Task: estimate the r2SCAN result for a Ga atom (bonded to 4 O; to 5 O without the defect; 3.82 Å from the defect) at interstitial H (charge -1; as H on metal; nearest metals Ga at 1.5 Å, Ga at 1.8 Å, Ga at 3.0 Å, Ga at 3.1 Å and Ga at 3.2 Å) in a-Ga-Zn-O (cation ratio Ga:Zn = 5:1) (remark: not checked against measurements; a learned potential made the glass; usually not the lowest form at this charge; without the cell's charged background, about 0.2 eV higher per unit of positive charge; with the core hole its sign may differ).
Answer: initial-state Ga 1s binding-energy shift (relative to its element's mean in the defect-free film) -0.22 eV and initial-state Ga 1s binding-energy shift (relative to the same atom without the defect) -0.31 eV

Q: What does r2SCAN give for a Ga atom (with a share of the trapped electrons; neighbours O at 1.88, 1.93 and 1.94 Å; nearest metal Zn at 2.40 Å; 1.53 Å from the defect) at an O vacancy holding one H (charge -1; as H on metal; the missing O was bonded to 2 In and 1 Zn; nearest metals Zn at 1.4 Å, Ga at 1.5 Å, In at 2.4 Å, Zn at 2.9 Å and Zn at 3.5 Å) in a-InGaZnO4 model prepared by cooling at 3 K/ps (remark: not checked against measurements; a learned potential made the glass; metals trap two of the electrons, and in HSE06 such forms are almost never as stable as charge +1; without the cell's charged background, about 0.2 eV higher per unit of positive charge; with the core hole its sign may differ)?
A: The initial-state Ga 1s binding-energy shift (relative to its element's mean in the defect-free film) is 0.01 eV and the initial-state Ga 1s binding-energy shift (relative to the same atom without the defect) is 0.18 eV.

Task: estimate the r2SCAN result for a Ga atom (bonded to 4 O; 3.37 Å from the defect) at an O vacancy holding one H (charge -1; as H on metal; the missing O was bonded to 2 In and 2 Zn; nearest metals Zn at 2.0 Å, In at 2.3 Å, In at 2.4 Å, Ga at 2.5 Å and Zn at 2.6 Å) in amorphous phase of In-Ga-Zn-O with 3:1:1 cation stoichiometry (remark: not checked against measurements; a learned potential made the glass; it may ionize in a larger cell; metals trap two of the electrons, and in HSE06 such forms are almost never as stable as charge +1; without the cell's charged background, about 0.2 eV higher per unit of positive charge; with the core hole its sign may differ).
Answer: initial-state Ga 1s binding-energy shift (relative to its element's mean in the defect-free film) 0.04 eV and initial-state Ga 1s binding-energy shift (relative to the same atom without the defect) -0.05 eV

Q: What does r2SCAN give for a Ga atom (bonded to 5 O; 3.43 Å from the defect) at an O vacancy (charge 0; the missing O was bonded to 3 Ga; nearest metals Ga at 1.3 Å, Ga at 1.8 Å, Ga at 1.9 Å, Ga at 3.2 Å and Ga at 3.4 Å) in amorphous form of Ga2O3 (remark: not checked against measurements; a learned potential made the glass; includes a lasting rearrangement of the glass; with the core hole its sign may differ)?
A: The initial-state Ga 1s binding-energy shift (relative to its element's mean in the defect-free film) is -0.14 eV and the initial-state Ga 1s binding-energy shift (relative to the same atom without the defect) is 0.03 eV.

Task: estimate the r2SCAN result for a Ga atom (bonded to 4 O; 2.17 Å from the defect) at an O vacancy holding one H (charge +1; as H on metal; the missing O was bonded to 1 In and 2 Ga; nearest metals Ga at 1.8 Å, Ga at 2.2 Å, In at 2.3 Å, In at 3.2 Å and Ga at 3.2 Å) in a-In-Ga-O (cation ratio In:Ga = 3:1) (remark: not checked against measurements; a learned potential made the glass; without the cell's charged background, about 0.2 eV higher per unit of positive charge; with the core hole its sign may differ).
Answer: initial-state Ga 1s binding-energy shift (relative to its element's mean in the defect-free film) 0.78 eV and initial-state Ga 1s binding-energy shift (relative to the same atom without the defect) 0.46 eV

Q: What does r2SCAN give for a Ga atom (bonded to 4 O; 3.72 Å from the defect) at an O vacancy holding two H (charge 0; as two H on metals; the missing O was bonded to 2 In, 1 Ga and 1 Zn; nearest metals In at 1.6 Å, Ga at 1.8 Å, Zn at 2.7 Å, In at 3.3 Å and Ga at 3.8 Å) in amorphous phase of In-Ga-Zn-O with 1:3:2 cation stoichiometry (remark: not checked against measurements; a learned potential made the glass; the structure isn't a minimum in HSE06; includes a lasting rearrangement of the glass; with the core hole its sign may differ)?
A: The initial-state Ga 1s binding-energy shift (relative to its element's mean in the defect-free film) is 0.29 eV and the initial-state Ga 1s binding-energy shift (relative to the same atom without the defect) is -0.04 eV.

Task: estimate the r2SCAN result for a Ga atom (with a share of the trapped electrons; neighbours O at 1.85, 1.88 and 1.90 Å; nearest metal In at 2.55 Å; 1.7 Å from the defect) at an O vacancy (charge 0; the missing O was bonded to 1 In, 1 Ga and 2 Zn; nearest metals Ga at 1.7 Å, In at 1.9 Å, Zn at 2.4 Å, Zn at 2.9 Å and Zn at 2.9 Å) in amorphous phase of In-Ga-Zn-O with 3:1:2 cation stoichiometry (remark: not checked against measurements; a learned potential made the glass; includes a lasting rearrangement of the glass; with the core hole its sign may differ).
Answer: initial-state Ga 1s binding-energy shift (relative to its element's mean in the defect-free film) 0.31 eV and initial-state Ga 1s binding-energy shift (relative to the same atom without the defect) 0.26 eV

Task: estimate the r2SCAN result for a Ga atom (bonded to 4 O; 2.98 Å from the defect) at an O vacancy holding two H (charge 0; as two H on metals; the missing O was bonded to 1 In and 3 Zn; nearest metals Zn at 1.8 Å, In at 2.1 Å, Zn at 2.1 Å, Zn at 2.6 Å and Zn at 3.5 Å) in amorphous phase of In-Ga-Zn-O with 1:1:2 cation stoichiometry (remark: not checked against measurements; a learned potential made the glass; with the core hole its sign may differ).
Answer: initial-state Ga 1s binding-energy shift (relative to its element's mean in the defect-free film) 0.52 eV and initial-state Ga 1s binding-energy shift (relative to the same atom without the defect) 0.23 eV

Task: estimate the r2SCAN result for a Ga atom (bonded to 4 O; 2.78 Å from the defect) at an O vacancy holding one H (charge +1; as H on metal; the missing O was bonded to 2 In, 1 Ga and 1 Zn; nearest metals In at 2.0 Å, In at 2.2 Å, Zn at 2.5 Å, Ga at 2.8 Å and Zn at 3.6 Å) in amorphous phase of In-Ga-Zn-O with 5:1:3 cation stoichiometry (remark: not checked against measurements; a learned potential made the glass; the structure isn't a minimum in HSE06; without the cell's charged background, about 0.2 eV higher per unit of positive charge; with the core hole its sign may differ).
Answer: initial-state Ga 1s binding-energy shift (relative to its element's mean in the defect-free film) 0.29 eV and initial-state Ga 1s binding-energy shift (relative to the same atom without the defect) 0.20 eV

Task: estimate the r2SCAN result for a Ga atom (bonded to 4 O; 2.60 Å from the defect) at an O vacancy (charge +2; the missing O was bonded to 2 In and 1 Ga; nearest metals In at 2.1 Å, In at 2.4 Å, Ga at 2.6 Å, Ga at 3.6 Å and In at 3.7 Å) in a-In-Ga-O (cation ratio In:Ga = 1:1) (remark: not checked against measurements; a learned potential made the glass; includes a lasting rearrangement of the glass; without the cell's charged background, about 0.2 eV higher per unit of positive charge; with the core hole its sign may differ).
Answer: initial-state Ga 1s binding-energy shift (relative to its element's mean in the defect-free film) -0.15 eV and initial-state Ga 1s binding-energy shift (relative to the same atom without the defect) -0.01 eV

Task: estimate the r2SCAN result for a Ga atom (bonded to 4 O; 3.06 Å from the defect) (the higher in shift of 2 such) at interstitial H (charge +1; as a hydroxyl; nearest metals Ga at 2.4 Å, Ga at 2.4 Å, Zn at 2.4 Å, Ga at 2.7 Å and Zn at 2.8 Å) in amorphous phase of In-Ga-Zn-O with 1:2:1 cation stoichiometry (remark: not checked against measurements; a learned potential made the glass; without the cell's charged background, about 0.2 eV higher per unit of positive charge; with the core hole its sign may differ).
Answer: initial-state Ga 1s binding-energy shift (relative to its element's mean in the defect-free film) 0.08 eV and initial-state Ga 1s binding-energy shift (relative to the same atom without the defect) 0.17 eV

Q: What does r2SCAN give for a Ga atom (bonded to 5 O; 2.95 Å from the defect) at an O vacancy holding one H (charge -1; as H on metal; the missing O was bonded to 2 Ga and 2 Zn; nearest metals Ga at 1.3 Å, Zn at 1.8 Å, Zn at 2.1 Å, Zn at 3.2 Å and Zn at 3.4 Å) in a-Ga-Zn-O (cation ratio Ga:Zn = 1:1) (remark: not checked against measurements; a learned potential made the glass; metals trap two of the electrons, and in HSE06 such forms are almost never as stable as charge +1; without the cell's charged background, about 0.2 eV higher per unit of positive charge; with the core hole its sign may differ)?
A: The initial-state Ga 1s binding-energy shift (relative to its element's mean in the defect-free film) is -0.38 eV and the initial-state Ga 1s binding-energy shift (relative to the same atom without the defect) is -0.04 eV.

Task: estimate the r2SCAN result for a Ga atom (bonded to 5 O; 3.94 Å from the defect) at an O vacancy (charge +2; the missing O was bonded to 4 Zn; nearest metals Zn at 2.2 Å, Zn at 2.6 Å, Zn at 3.0 Å, Ga at 3.1 Å and Zn at 3.2 Å) in a-Ga-Zn-O (cation ratio Ga:Zn = 1:2) (remark: not checked against measurements; a learned potential made the glass; without the cell's charged background, about 0.2 eV higher per unit of positive charge; with the core hole its sign may differ).
Answer: initial-state Ga 1s binding-energy shift (relative to its element's mean in the defect-free film) 0.12 eV and initial-state Ga 1s binding-energy shift (relative to the same atom without the defect) 0.35 eV

Task: estimate the r2SCAN result for a Ga atom (bonded to 4 O; 3.53 Å from the defect) at interstitial H (charge -1; as a hydroxyl; nearest metals Zn at 2.2 Å, Zn at 2.7 Å, In at 2.7 Å, Zn at 2.7 Å and Zn at 2.8 Å) in amorphous In-Ga-Zn oxide (In:Ga:Zn = 1:1:4) (remark: not checked against measurements; a learned potential made the glass; it may ionize in a larger cell; metals trap two of the electrons, and in HSE06 such forms are almost never as stable as charge +1; without the cell's charged background, about 0.2 eV higher per unit of positive charge; with the core hole its sign may differ).
Answer: initial-state Ga 1s binding-energy shift (relative to its element's mean in the defect-free film) -0.16 eV and initial-state Ga 1s binding-energy shift (relative to the same atom without the defect) -0.04 eV

Q: What does r2SCAN give for a Ga atom (neighbours O at 1.81 and 1.89 Å; H at 1.58 and 1.62 Å; nearest metal Ga at 3.03 Å; 1.58 Å from the defect) at an O vacancy holding two H (charge 0; as two H on metals; the missing O was bonded to 2 In, 1 Ga and 1 Zn; nearest metals In at 1.8 Å, Ga at 2.1 Å, Zn at 2.4 Å, In at 2.4 Å and In at 3.4 Å) in amorphous phase of In-Ga-Zn-O with 2:3:1 cation stoichiometry (remark: not checked against measurements; a learned potential made the glass; with the core hole its sign may differ)?
A: The initial-state Ga 1s binding-energy shift (relative to its element's mean in the defect-free film) is 0.30 eV and the initial-state Ga 1s binding-energy shift (relative to the same atom without the defect) is 0.47 eV.

Q: What does r2SCAN give for a Ga atom (bonded to 5 O; 3.31 Å from the defect) at interstitial H (charge -1; as H on metal; nearest metals Ga at 1.5 Å, Ga at 2.1 Å, In at 2.8 Å, Ga at 2.8 Å and In at 2.9 Å) in a-In-Ga-O (cation ratio In:Ga = 1:2) (remark: not checked against measurements; a learned potential made the glass; usually not the lowest form at this charge; without the cell's charged background, about 0.2 eV higher per unit of positive charge; with the core hole its sign may differ)?
A: The initial-state Ga 1s binding-energy shift (relative to its element's mean in the defect-free film) is -0.41 eV and the initial-state Ga 1s binding-energy shift (relative to the same atom without the defect) is -0.12 eV.

Task: estimate the r2SCAN result for a Ga atom (neighbours O at 1.82, 1.89 and 1.90 Å; H at 1.55 Å; nearest metal Zn at 2.90 Å; 1.55 Å from the defect) at an O vacancy holding one H (charge +1; as H on metal; the missing O was bonded to 2 Ga and 1 Zn; nearest metals Ga at 1.8 Å, Zn at 2.3 Å, Ga at 2.3 Å, Zn at 3.1 Å and Ga at 3.1 Å) in amorphous In-Ga-Zn oxide (In:Ga:Zn = 1:3:6) (remark: not checked against measurements; a learned potential made the glass; without the cell's charged background, about 0.2 eV higher per unit of positive charge; with the core hole its sign may differ).
Answer: initial-state Ga 1s binding-energy shift (relative to its element's mean in the defect-free film) 0.01 eV and initial-state Ga 1s binding-energy shift (relative to the same atom without the defect) 0.02 eV

Q: What does r2SCAN give for a Ga atom (bonded to 5 O; 2.85 Å from the defect) at an O vacancy (charge +2; the missing O was bonded to 2 In and 2 Zn; nearest metals Zn at 2.2 Å, Zn at 2.4 Å, In at 2.5 Å, In at 2.7 Å and Ga at 2.9 Å) in amorphous phase of In-Ga-Zn-O with 2:1:1 cation stoichiometry (remark: not checked against measurements; a learned potential made the glass; includes a lasting rearrangement of the glass; without the cell's charged background, about 0.2 eV higher per unit of positive charge; with the core hole its sign may differ)?
A: The initial-state Ga 1s binding-energy shift (relative to its element's mean in the defect-free film) is -0.18 eV and the initial-state Ga 1s binding-energy shift (relative to the same atom without the defect) is 0.09 eV.

Q: What does r2SCAN give for a Ga atom (bonded to 4 O and 1 H; to 4 O without the defect; 1.83 Å from the defect) at interstitial H (charge -1; as H on metal; nearest metals Ga at 1.7 Å, Ga at 1.8 Å, Ga at 2.3 Å, Ga at 2.8 Å and In at 3.3 Å) in a-In-Ga-O (cation ratio In:Ga = 1:5) (remark: not checked against measurements; a learned potential made the glass; usually not the lowest form at this charge; without the cell's charged background, about 0.2 eV higher per unit of positive charge; with the core hole its sign may differ)?
A: The initial-state Ga 1s binding-energy shift (relative to its element's mean in the defect-free film) is 0.16 eV and the initial-state Ga 1s binding-energy shift (relative to the same atom without the defect) is -0.09 eV.